## Si: the Si(001) surface with 2 P and 4 H added, structure 987c8f
PBEsol results
E − E_start: -4.06 eV